SnGe₂Si₃P₆, 2D sheet / PBE+D3(BJ) (remark: doubtful: it includes the strain energy of another functional's geometry) / E_mix (reference: GeSiP₂ and SnSiP₂ sheets of the same type): 7.453 meV per atom